formula  symmetry  theory  result
Li2PdH3  Pmma  r2SCAN  density 4.21 g/cm³; energy above competing phases 17 meV/atom; cohesive energy 2.78 eV/atom; states at Fermi level 0.10 per eV per atom
CaCuICl2  P-3m1  r2SCAN+rVV10  density 3.69 g/cm³; energy above competing phases 27 meV/atom; cohesive energy 3.82 eV/atom